| Compound | Case | Theory | Remark | Result |
|---|---|---|---|---|
| isolated slab with 8 metal-atom layers built from bulk P21/c ZrO₂ in the (011) orientation | 1 × (O → NH) per face per cell, cell area 38 Å² | r²SCAN on r²SCAN+rVV10 geometries | not checked against measurements | surface energy (mean of both faces, relative to the crystal and free NH3 and H2O at 0 K) 2.04 J/m²; relative energy (references: monoclinic P21/c bulk, free NH₃ and free H₂O, 0 K) 605.3 meV per cation; surface functionalization energy per O replaced by NH (from the bare film, reactant NH₃, byproduct H₂O, negative if downhill) 1.080 eV |
| amorphous indium gallium oxide (1:2 In:Ga) with one O replaced by Cl | original O-site coordination: 1 Ga + 2 In at 1.82, 2.10 and 2.21 Å, respectively | DFT (r2SCAN) | a learned potential made the glass; not checked against measurements; one site in one model; includes a lasting rearrangement of the glass | (+/−) CTL below the CBM -0.74 eV |